Relaxed structures from a DFT study of N on O's site near the interface of amorphous Al2O3 on amorphous InGaZnO4

They can include metastable forms and reference structures, such as a clean host or a free molecule. Learned potentials proposed many of the starting structures, and made any amorphous part.

A periodic cell (Al52Ga20In20NO157Zn20, charge +1), relaxed in r2SCAN:
270
Lattice="11 0 0 0 11 0 0 0 25.6374" pbc="T T T"
O 0.28 10.075 0.143
Ga 8.352 3.639 0.244
O 7.581 9.5 0.244
Zn 3.598 0.444 0.639
In 2.61 3.91 0.567
O 5.683 7.198 0.679
Zn 6.954 0.273 0.772
O 9.04 5.214 1.003
Ga 5.671 5.296 1.096
In 3.555 7.555 1.103
O 1.347 7.774 1.105
In 9.435 9.117 1.059
O 5.765 3.178 1.24
In 0.005 6.078 1.154
O 3.817 5.418 1.303
O 9.061 2.546 1.612
Zn 10.962 2.658 1.552
O 3.254 2.094 1.701
O 3.291 9.809 1.66
Zn 1.394 9.846 1.793
O 0.961 4.272 2.097
O 0.745 0.985 2.322
O 5.747 0.212 2.384
O 9.569 7.458 2.44
O 8.819 10.64 2.467
Ga 5.406 2.023 2.588
Zn 8.421 5.708 2.817
O 6.399 5.558 2.856
O 4.345 7.702 3.113
Ga 10.355 0.237 3.306
Ga 2.314 1.689 3.257
O 0.304 9.579 3.429
Zn 8.732 2.819 3.486
O 1.015 6.563 3.525
In 4.2 9.838 3.571
O 6.933 2.066 3.796
Ga 1.311 4.745 3.91
Ga 10.672 7.807 3.87
O 4.201 2.572 3.964
Zn 5.033 4.666 4.011
O 9.329 4.516 4.154
Zn 2.852 7.022 4.184
In 7.395 10.894 4.157
O 2.727 0.227 4.342
O 1.511 2.913 4.341
In 6.088 7.352 4.347
O 3.208 5.126 4.42
O 9.893 1.459 4.588
O 5.967 9.454 4.602
O 7.999 6.977 5.023
O 2.92 8.697 5.125
Zn 1.356 9.805 5.117
O 6.391 4.319 5.436
O 8.823 9.986 5.45
N 4.337 2.347 5.461
Ga 6.226 2.487 5.546
Zn 0.185 2.82 5.724
O 10.785 8.02 5.654
O 0.939 4.846 5.892
In 8.42 5.079 5.922
O 5.063 6.738 6.116
O 7.188 1.054 6.15
In 2.899 3.903 6.198
Zn 3.138 0.895 6.283
In 9.669 0.495 6.602
In 8.835 8.227 6.644
Zn 0.455 6.506 6.734
O 0.668 10.653 6.688
In 3.924 8.265 6.906
O 1.782 2.337 7.107
O 9.905 2.575 7.155
O 4.284 10.466 7.178
Zn 5.739 5.326 7.371
O 9.55 6.26 7.356
O 1.809 7.707 7.625
O 7.104 8.772 7.744
In 6.535 10.807 7.702
O 4.183 4.173 7.803
O 7.547 4.432 7.763
Ga 0.847 9.333 7.949
O 8.55 0.384 8.412
In 8.16 2.565 8.546
O 10.151 8.878 8.504
O 6.099 1.894 8.592
In 0.434 2.952 8.738
Ga 4.429 2.67 8.799
Zn 8.704 5.498 8.995
O 4.257 8.387 8.98
Ga 3.957 10.288 9.078
O 5.887 6.103 9.232
O 3.495 1.144 9.279
O 2.038 9.781 9.329
O 0.085 1.087 9.583
O 9.588 3.823 9.633
Zn 2.299 7.655 9.591
In 6.353 8.142 9.602
O 5.789 10.375 9.748
O 1.764 3.912 10.01
Zn 1.795 0.516 10.149
Ga 9.998 7.921 10.092
O 8.339 7.043 10.192
In 9.457 0.185 10.408
Ga 4.761 5.348 10.438
O 0.518 6.963 10.405
Zn 6.149 1.196 10.537
O 4.556 3.505 10.49
O 8.016 1.719 10.638
O 3.254 6.466 10.77
Ga 2.884 3.062 11.283
O 9.765 9.351 11.294
In 1.204 5.369 11.61
In 9.233 3.048 11.676
O 2.245 1.432 11.759
O 3.387 9.39 11.844
Zn 7.569 6.364 11.972
Ga 4.246 7.576 11.989
O 5.916 8.533 11.957
O 5.486 5.989 12.072
O 5.251 1.231 12.216
O 0.049 3.652 12.297
O 8.172 4.641 12.443
Zn 4.985 10.357 12.415
O 10.093 1.024 12.523
O 2.822 4.309 12.601
Ga 0.896 1.274 12.967
Ga 9.814 8.946 13.101
O 8.312 7.789 13.236
Ga 2.278 9.129 13.313
O 0.551 8.286 13.424
Zn 4.378 4.945 13.456
O 3.272 7.373 13.512
O 0.527 5.641 13.643
Ga 5.971 2.049 13.655
O 7.826 2.216 13.749
Ga 6.692 8.472 13.77
O 1.484 10.763 13.866
O 5.893 3.852 13.993
Al 0.065 4.012 14.1
Al 7.758 4.099 14.07
O 6.258 10.224 14.07
O 0.81 2.408 14.373
O 9.513 9.995 14.572
Al 0.638 7.002 14.659
In 9.338 1.119 14.756
O 9.428 3.821 14.87
O 7.47 5.615 15.054
O 3.095 9.268 15.101
O 5.736 7.643 15.227
O 5.34 1.485 15.347
Al 3.644 7.542 15.322
O 4.135 5.724 15.354
O 10.209 7.284 15.63
Al 1.914 10.478 15.598
O 1.978 6.795 15.739
Al 6.2 10.968 15.669
O 3.058 3.41 15.783
Al 5.834 5.74 15.839
O 0.678 4.276 16.041
Al 1.388 2.527 16.084
Al 2.462 5.066 16.066
Al 8.649 6.529 16.061
Al 9.822 9.028 16.057
O 7.849 0.347 16.21
O 2.236 1.012 16.3
O 8.181 8.293 16.345
Al 4.604 2.797 16.364
O 0.462 9.714 16.366
O 10.515 1.891 16.537
Al 9.794 3.594 16.693
O 5.745 4.138 16.769
O 5.532 9.792 16.794
Al 6.514 8.26 16.929
O 8.932 5.181 17.212
O 8.069 2.85 17.262
O 3.957 7.697 17.286
O 6.656 6.43 17.378
Al 7.272 4.367 17.636
O 2.728 10.203 17.726
Al 7.915 1.184 17.763
O 2.517 5.231 17.839
Al 4.184 9.345 17.834
O 4.296 1.964 17.875
Al 2.646 1.079 18.127
O 1.542 2.6 18.067
Al 0.987 9.62 18.07
Al 2.726 6.9 18.318
O 10.33 3.541 18.523
O 10.182 9.116 18.537
O 6.492 0.57 18.623
Al 10.885 1.806 18.636
Al 1.157 4.334 18.64
O 1.381 7.991 18.573
O 6.753 8.541 18.71
O 9.315 0.845 18.78
O 0.859 0.223 18.866
O 0.123 5.778 18.895
Al 9.461 5.078 19.239
Al 7.213 6.828 19.154
O 7.465 4.789 19.346
Al 10.704 7.468 19.279
Al 5.118 1.565 19.411
O 8.95 6.869 19.358
O 4.553 9.385 19.625
Al 9.479 10.316 19.634
Al 6.393 10.014 19.765
O 3.377 0.933 19.858
O 3.452 6.768 19.933
O 1.894 4.273 20.33
O 5.931 2.883 20.395
O 5.949 6.445 20.356
O 0.465 1.917 20.507
O 8.002 10.171 20.508
Al 4.824 7.8 20.734
Al 0.96 0.223 20.756
Al 6.139 4.689 20.791
O 5.608 0.416 20.856
Al 3.803 10.532 20.912
O 9.77 4.712 20.968
O 0.13 7.504 21.006
O 2.098 9.853 20.953
Al 2.95 5.511 21.06
O 10.457 10.368 21.07
Al 1.328 3.046 21.467
O 6.15 8.84 21.465
Al 6.528 1.768 21.728
O 4.37 4.613 21.654
Al 0.055 5.792 21.842
Al 1.687 8.17 21.793
O 3.603 8.208 22.023
Al 7.571 9.598 22.116
O 8.19 2.341 22.172
O 1.823 6.285 22.171
O 7.167 4.868 22.316
O 2.729 2.428 22.432
Al 8.841 4.165 22.399
O 0.485 3.981 22.651
O 3.963 10.917 22.72
O 0.947 0.456 22.77
Al 10.492 10.073 22.8
Al 4.133 3.398 22.926
O 9.009 8.953 22.919
O 7.074 0.123 23.053
O 5.593 2.407 23.119
O 9.801 5.932 23.116
Al 2.585 0.841 23.243
O 0.744 8.829 23.27
O 5.014 6.419 23.65
Al 8.434 1.461 23.718
Al 4.159 7.902 23.652
Al 6.562 5.726 23.761
Al 9.251 7.408 23.81
Al 5.407 10.822 23.758
O 9.804 0.369 23.975
O 9.271 3.528 24.138
O 5.4 9.115 24.243
Al 0.051 3.848 24.32
O 7.572 7.116 24.274
O 4.023 3.444 24.695
Al 0.466 0.655 24.792
O 2.838 8.109 24.774
O 2.272 0.58 24.909
Al 1.043 8.43 25.019
Al 5.695 2.66 25.064
O 6.646 4.543 25.131
O 5.23 0.795 25.233
O 7.48 1.934 25.17
O 0.998 5.007 25.225
O 10.266 7.718 25.235
Al 6.568 8.222 25.247
O 0.412 2.373 25.258

A periodic cell (Al52Ga20In20NO157Zn20, charge +1), relaxed in r2SCAN:
270
Lattice="11 0 0 0 11 0 0 0 25.6374" pbc="T T T"
O 7.56 9.504 0.227
Ga 8.283 3.768 0.299
O 0.272 9.937 0.253
In 2.569 3.97 0.472
Zn 6.932 0.275 0.688
Zn 3.54 0.538 0.666
O 5.698 7.213 0.662
In 9.398 9.114 1.045
Ga 5.692 5.325 1.065
O 8.965 5.324 1.131
In 10.928 6.171 1.129
In 3.573 7.528 1.08
O 1.383 7.733 1.131
O 5.848 3.237 1.181
O 3.836 5.396 1.323
O 3.108 2.22 1.631
O 9.067 2.655 1.58
Zn 10.966 2.916 1.618
O 3.333 9.825 1.606
O 0.41 1 1.747
Zn 1.456 9.646 1.85
O 0.907 4.499 2.149
O 5.809 0.301 2.37
O 9.642 7.57 2.532
O 8.775 10.622 2.467
Ga 5.722 2.132 2.581
O 6.397 5.579 2.849
Zn 8.451 5.85 2.974
Ga 10.352 0.327 3.074
O 4.296 7.709 3.095
Ga 2.813 2.03 3.41
Zn 8.767 2.897 3.44
O 0.393 9.764 3.51
In 4.28 9.893 3.488
O 1.048 6.766 3.715
O 7.099 2.122 3.844
O 4.556 2.722 3.928
Zn 4.959 4.731 3.935
Ga 1.302 4.926 3.909
Ga 10.721 8.021 3.974
In 7.366 10.941 4.147
O 2.917 0.387 4.165
O 1.572 3.012 4.327
O 9.411 4.479 4.294
Zn 2.876 7.137 4.285
In 6.047 7.33 4.279
O 10.04 1.477 4.475
O 3.162 5.191 4.531
O 6.026 9.394 4.481
O 7.972 6.898 4.945
Zn 1.614 10.224 5.035
O 2.959 8.858 5.133
O 6.272 4.339 5.435
Ga 5.822 2.527 5.501
Zn 10.848 3.102 5.485
O 8.76 10.077 5.486
O 0.77 4.901 5.845
O 10.651 8.133 5.783
O 6.548 0.91 5.959
In 8.298 5.014 5.965
O 5.048 6.831 6.103
In 2.612 3.854 6.157
In 9.805 0.547 6.484
In 8.667 8.245 6.582
Zn 0.283 6.529 6.729
O 0.826 10.705 6.749
N 4.315 2.626 6.776
In 3.882 8.315 6.921
O 9.72 2.621 7.04
O 1.466 2.434 7.17
Zn 2.613 0.861 7.273
Zn 5.705 5.39 7.293
O 4.101 10.44 7.346
O 9.396 6.29 7.385
O 4.211 4.093 7.564
O 1.738 7.637 7.599
In 6.375 10.783 7.663
O 7.435 4.389 7.793
O 7.002 8.753 7.753
Ga 0.785 9.233 7.89
O 8.457 0.38 8.13
In 8.097 2.516 8.539
O 10.084 8.998 8.616
Ga 4.475 2.46 8.723
O 6.151 1.747 8.796
In 0.238 2.994 8.79
Zn 8.578 5.456 9.025
O 4.177 8.287 9.02
O 3.312 1.052 9.246
O 5.776 6.044 9.191
Ga 3.877 10.149 9.275
O 1.92 9.688 9.357
O 0.004 1.044 9.504
Zn 2.221 7.565 9.575
In 6.288 8.07 9.625
O 9.443 3.764 9.663
O 5.736 10.274 9.791
O 1.666 3.912 9.971
In 9.405 10.871 9.961
Ga 9.943 7.857 10.137
Zn 1.621 0.378 10.247
O 8.262 7.018 10.202
O 4.431 3.454 10.309
O 0.443 6.873 10.346
Ga 4.694 5.283 10.447
O 8.154 1.436 10.611
Zn 6.27 1.023 10.661
O 3.193 6.425 10.78
Ga 2.802 3.007 11.184
O 9.75 9.324 11.299
In 1.17 5.326 11.607
O 2.155 1.399 11.731
In 9.203 2.814 11.772
O 3.368 9.39 11.812
O 5.45 5.926 12.044
Zn 7.555 6.275 12.013
Ga 4.218 7.527 11.986
O 5.879 8.478 11.982
O 5.23 1.198 12.231
O 10.972 3.662 12.273
O 8.125 4.518 12.39
O 2.849 4.26 12.496
Zn 4.957 10.315 12.49
O 10.126 1.043 12.791
Ga 0.935 1.263 13.088
Ga 9.798 8.947 13.117
O 8.303 7.753 13.213
Ga 2.281 9.122 13.331
O 0.546 8.28 13.41
Zn 4.329 4.88 13.477
O 3.253 7.371 13.509
O 0.579 5.623 13.641
Ga 5.931 2.027 13.685
O 7.787 2.173 13.748
Ga 6.691 8.434 13.78
O 1.545 10.751 13.93
O 5.87 3.83 13.999
Al 0.067 4.003 14.075
Al 7.747 4.058 14.056
O 6.249 10.193 14.078
O 1.014 2.534 14.35
O 9.486 9.931 14.614
Al 0.648 6.994 14.653
In 9.306 1.063 14.806
O 9.434 3.799 14.839
O 7.466 5.59 15.024
O 3.149 9.254 15.098
O 5.738 7.618 15.228
O 4.133 5.712 15.342
Al 3.657 7.526 15.333
O 5.314 1.455 15.374
O 10.21 7.245 15.619
O 1.983 6.796 15.741
Al 1.979 10.447 15.674
Al 6.182 10.938 15.684
O 3.081 3.426 15.834
Al 5.834 5.709 15.834
Al 8.644 6.499 16.047
Al 1.418 2.539 16.096
O 0.666 4.286 16.081
Al 2.451 5.07 16.094
Al 9.84 8.982 16.093
O 7.824 0.317 16.229
O 2.264 1.019 16.316
Al 4.599 2.772 16.415
O 8.187 8.252 16.359
O 0.488 9.671 16.37
O 10.54 1.883 16.476
Al 9.819 3.583 16.668
O 5.753 4.112 16.766
O 5.532 9.759 16.804
Al 6.519 8.232 16.943
O 8.075 2.812 17.238
O 8.923 5.151 17.19
O 3.961 7.674 17.298
O 6.649 6.403 17.369
Al 7.281 4.326 17.627
O 2.735 10.174 17.691
Al 7.895 1.16 17.783
O 4.3 1.954 17.934
O 2.521 5.229 17.863
Al 4.194 9.319 17.859
O 1.542 2.6 18.064
Al 0.99 9.598 18.085
Al 2.639 1.073 18.152
Al 2.735 6.891 18.346
O 10.316 3.527 18.499
O 10.178 9.108 18.537
Al 10.883 1.803 18.639
Al 1.153 4.322 18.647
O 1.375 7.965 18.574
O 6.48 0.545 18.651
O 6.745 8.514 18.721
O 0.874 0.222 18.828
O 9.322 0.823 18.758
O 0.116 5.764 18.891
Al 9.456 5.061 19.214
Al 7.203 6.799 19.152
O 7.466 4.753 19.334
O 8.941 6.849 19.329
Al 10.692 7.453 19.275
Al 5.117 1.529 19.478
O 4.55 9.36 19.641
Al 9.473 10.309 19.653
Al 6.379 9.983 19.797
O 3.337 0.904 19.893
O 3.459 6.756 19.956
O 0.442 1.933 20.445
O 1.874 4.261 20.35
O 5.95 6.405 20.356
O 5.987 2.818 20.46
O 7.99 10.19 20.516
Al 0.97 0.218 20.717
Al 6.152 4.64 20.789
Al 4.844 7.778 20.751
O 5.567 0.367 20.888
O 9.765 4.729 20.945
O 2.063 9.777 20.854
O 0.1 7.497 21.006
Al 3.754 10.487 20.954
Al 2.947 5.491 21.067
O 10.444 10.379 21.079
Al 1.293 3.014 21.477
O 6.198 8.794 21.471
O 4.378 4.591 21.642
Al 6.596 1.675 21.819
Al 0.052 5.801 21.813
Al 1.66 8.191 21.774
O 3.61 8.263 22.013
Al 7.588 9.633 22.143
O 1.821 6.298 22.162
O 8.263 2.357 22.252
O 7.185 4.869 22.307
Al 8.869 4.205 22.389
O 0.99 0.492 22.535
O 2.687 2.474 22.504
O 0.426 3.988 22.635
O 3.863 10.95 22.766
Al 4.142 3.382 22.914
Al 10.604 10.26 22.869
O 6.994 0.123 23.018
O 9.058 9.098 22.997
O 5.604 2.404 23.133
O 9.787 5.954 23.1
Al 2.462 0.871 23.306
O 0.763 8.88 23.28
O 5.023 6.46 23.62
Al 4.143 7.931 23.639
Al 6.578 5.779 23.708
Al 5.349 10.852 23.743
Al 9.276 7.481 23.759
Al 8.69 1.727 23.871
O 9.994 0.549 24.197
O 9.305 3.557 24.214
O 7.58 7.183 24.201
Al 0.091 3.956 24.326
O 5.357 9.146 24.253
O 4.06 3.496 24.684
O 2.829 8.074 24.775
O 2.138 0.549 24.968
Al 5.704 2.654 25.025
Al 1.046 8.422 25.013
O 6.691 4.632 25.104
O 5.191 0.823 25.24
O 7.489 1.97 25.179
O 0.991 5.175 25.2
O 10.259 7.689 25.231
Al 6.552 8.242 25.2
O 0.59 2.603 25.345
Al 0.435 0.766 25.502

A periodic cell (Al52Ga20In20NO157Zn20, charge +2, net moment 1 μB), relaxed in r2SCAN:
270
Lattice="11 0 0 0 11 0 0 0 25.6374" pbc="T T T"
O 0.292 10.081 0.149
Ga 8.365 3.655 0.21
O 7.567 9.496 0.262
In 2.639 3.898 0.592
Zn 3.602 0.428 0.66
O 5.699 7.186 0.707
Zn 6.917 0.265 0.763
In 9.439 9.129 1.035
O 9.072 5.183 1.094
Ga 5.684 5.287 1.112
In 0.016 6.074 1.145
In 3.571 7.553 1.107
O 1.354 7.766 1.113
O 5.75 3.194 1.232
O 3.827 5.413 1.354
Zn 10.955 2.628 1.529
O 9.056 2.525 1.56
O 3.292 9.801 1.692
O 3.298 2.058 1.82
Zn 1.399 9.824 1.782
O 1.011 4.195 2.135
O 5.71 0.22 2.378
O 0.744 0.999 2.378
O 9.609 7.458 2.432
Ga 5.329 2.029 2.548
O 8.833 10.624 2.472
O 6.443 5.565 2.876
Zn 8.45 5.767 2.863
O 4.386 7.708 3.12
Ga 10.355 0.211 3.335
Ga 2.259 1.657 3.344
Zn 8.615 2.826 3.367
O 0.332 9.571 3.425
O 1.068 6.532 3.527
In 4.211 9.854 3.594
O 6.872 2.079 3.762
Ga 10.72 7.788 3.846
Ga 1.41 4.723 3.891
O 4.178 2.51 4.067
Zn 5.099 4.823 4.107
Zn 2.915 6.995 4.194
In 7.454 10.918 4.158
O 9.367 4.377 4.28
In 6.161 7.435 4.311
O 2.744 0.224 4.44
O 9.803 1.478 4.54
O 1.507 2.879 4.519
O 3.242 5.067 4.465
O 6.01 9.502 4.606
O 8.095 6.975 4.906
O 2.974 8.667 5.134
Zn 1.341 9.661 5.139
N 4.389 2.268 5.394
Zn 10.701 3.182 5.374
O 8.962 10.017 5.429
O 6.408 4.283 5.451
Ga 6.303 2.459 5.554
O 10.867 8.037 5.631
O 0.91 4.858 5.907
In 8.371 5.143 5.949
O 7.241 1.012 6.103
O 5.149 6.738 6.051
In 2.75 3.817 6.233
Zn 2.883 0.673 6.46
In 9.784 0.535 6.607
In 8.901 8.271 6.63
O 0.852 10.697 6.705
Zn 0.476 6.526 6.769
In 3.983 8.232 6.916
O 10.104 2.575 7.128
O 4.263 10.424 7.235
O 9.55 6.291 7.34
Zn 5.738 5.319 7.385
O 2.365 2.23 7.591
O 4.219 4.163 7.62
O 1.843 7.704 7.615
O 7.13 8.761 7.665
In 6.545 10.807 7.694
O 7.579 4.42 7.761
Ga 0.906 9.348 7.989
O 8.581 0.432 8.364
O 5.978 1.884 8.424
O 10.19 8.887 8.457
In 8.083 2.548 8.559
Ga 4.167 2.57 8.617
In 0.426 2.884 8.8
Zn 8.748 5.47 9.01
O 4.316 8.312 8.985
O 5.914 6.07 9.217
Ga 4.029 10.183 9.174
O 2.076 9.706 9.375
O 0.143 0.955 9.512
O 3.707 0.984 9.6
O 9.558 3.759 9.632
Zn 2.289 7.594 9.585
In 6.426 8.113 9.567
O 5.912 10.301 9.73
O 1.731 3.906 10.008
Ga 10.011 7.935 10.068
Zn 1.855 0.438 10.212
O 8.356 7.042 10.161
O 4.484 3.475 10.317
In 9.431 0.223 10.403
Zn 5.939 1.262 10.435
Ga 4.759 5.312 10.405
O 0.495 6.918 10.36
O 7.899 1.719 10.597
O 3.256 6.439 10.756
Ga 2.904 3.047 11.26
O 9.758 9.36 11.252
In 1.172 5.333 11.608
In 9.141 3.018 11.701
O 2.188 1.466 11.768
O 3.42 9.399 11.815
O 5.477 5.95 12.037
Zn 7.552 6.387 11.975
Ga 4.258 7.556 11.97
O 5.927 8.5 11.981
O 5.239 1.238 12.22
O 10.981 3.637 12.303
O 10.051 1.011 12.426
O 8.156 4.667 12.447
Zn 5.025 10.355 12.418
O 2.828 4.294 12.573
Ga 0.831 1.282 12.941
Ga 9.812 8.969 13.066
O 8.319 7.806 13.226
Ga 2.284 9.142 13.277
O 0.547 8.291 13.378
Zn 4.371 4.936 13.452
O 3.269 7.388 13.488
Ga 5.985 2.043 13.644
O 0.518 5.631 13.627
O 7.848 2.232 13.721
Ga 6.697 8.477 13.785
O 1.455 10.767 13.824
O 5.889 3.846 13.99
Al 0.013 4.016 14.104
Al 7.735 4.129 14.076
O 6.272 10.235 14.076
O 0.666 2.355 14.391
O 9.511 10.028 14.538
Al 0.629 7.012 14.621
In 9.337 1.147 14.789
O 9.387 3.852 14.896
O 7.443 5.646 15.051
O 3.074 9.285 15.076
O 5.722 7.662 15.235
O 5.35 1.501 15.343
O 4.121 5.736 15.335
Al 3.626 7.558 15.305
O 10.197 7.3 15.589
Al 1.884 10.492 15.559
O 1.962 6.804 15.71
Al 6.199 10.982 15.675
O 3.035 3.413 15.752
Al 5.813 5.771 15.849
O 0.661 4.279 16.008
Al 2.442 5.075 16.044
Al 8.645 6.543 16.045
Al 9.809 9.043 16.014
Al 1.356 2.534 16.079
O 7.849 0.368 16.219
O 2.204 1.019 16.28
Al 4.592 2.816 16.344
O 8.174 8.308 16.332
O 0.44 9.731 16.349
O 10.486 1.912 16.58
Al 9.765 3.617 16.712
O 5.726 4.163 16.766
O 5.526 9.808 16.799
Al 6.51 8.278 16.935
O 8.919 5.211 17.217
O 8.048 2.877 17.279
O 3.938 7.714 17.272
O 6.639 6.449 17.389
Al 7.251 4.4 17.641
O 2.716 10.221 17.723
Al 7.906 1.209 17.775
O 2.495 5.245 17.818
Al 4.169 9.361 17.828
O 4.281 1.979 17.855
Al 2.635 1.092 18.108
O 1.531 2.615 18.057
Al 0.971 9.636 18.053
Al 2.711 6.912 18.305
O 10.323 3.566 18.532
O 6.479 0.591 18.627
Al 10.87 1.823 18.626
Al 1.152 4.347 18.646
O 1.372 8.008 18.559
O 10.18 9.135 18.552
O 6.753 8.563 18.715
O 9.299 0.868 18.802
O 0.846 0.238 18.856
O 0.121 5.793 18.919
Al 7.211 6.851 19.162
Al 9.454 5.097 19.255
Al 10.7 7.49 19.283
Al 5.103 1.59 19.396
O 7.458 4.814 19.354
O 8.947 6.887 19.377
O 4.546 9.407 19.625
Al 9.473 10.333 19.643
O 3.37 0.955 19.848
Al 6.387 10.038 19.762
O 3.445 6.781 19.919
O 1.904 4.279 20.326
O 5.917 2.912 20.385
O 5.944 6.47 20.365
O 0.471 1.927 20.515
O 7.994 10.182 20.515
Al 0.959 0.234 20.732
Al 4.81 7.82 20.724
Al 6.136 4.716 20.791
O 5.602 0.446 20.863
Al 3.803 10.564 20.907
O 9.766 4.712 20.981
O 0.134 7.529 21.007
O 2.101 9.879 20.971
Al 2.949 5.527 21.053
O 10.457 10.392 21.077
Al 1.336 3.058 21.467
O 6.129 8.857 21.475
Al 6.508 1.812 21.713
O 4.366 4.636 21.666
Al 0.054 5.809 21.833
Al 1.688 8.179 21.793
O 3.597 8.197 22.029
Al 7.566 9.586 22.111
O 8.177 2.332 22.208
O 1.82 6.293 22.166
O 7.168 4.872 22.321
O 2.73 2.43 22.44
Al 8.843 4.165 22.414
O 0.501 3.994 22.657
O 3.957 10.917 22.725
O 0.935 0.46 22.828
Al 10.493 10.073 22.799
Al 4.122 3.416 22.931
O 9.009 8.955 22.913
O 7.066 0.087 23.082
O 5.585 2.425 23.12
O 9.819 5.962 23.111
Al 2.588 0.848 23.26
O 0.745 8.83 23.276
Al 8.37 1.362 23.708
O 5.017 6.412 23.694
Al 4.153 7.89 23.654
Al 6.572 5.729 23.766
Al 9.257 7.42 23.805
Al 5.393 10.802 23.762
O 9.783 0.344 23.992
O 9.289 3.617 24.16
Al 0.07 3.856 24.321
O 7.581 7.119 24.285
O 5.384 9.103 24.266
O 4.023 3.446 24.709
Al 0.468 0.656 24.763
O 2.841 8.103 24.787
O 2.286 0.608 24.937
Al 1.048 8.428 25.017
Al 5.702 2.66 25.051
O 6.671 4.553 25.145
O 5.221 0.795 25.232
O 7.472 1.933 25.155
O 10.269 7.718 25.241
O 0.408 2.369 25.255
O 1.021 4.991 25.263
Al 6.563 8.212 25.254
